Formula  Space group  System  Method  Remark  top zone-centre optical mode [1/cm]
MoSe2  -  sheet, -2% biaxial strain in its plane  DFT (PBEsol)  without LO-TO splitting  361
HfSiC2  P3m1  -  PET-OMat-S (machine-learned potential)  without LO-TO splitting  855
WNi2Al  Fm-3m  4 GPa  DFT (PBEsol)  without LO-TO splitting  320
WMoS4  -  isolated sheet  Stillinger-Weber (force field)  without LO-TO splitting  498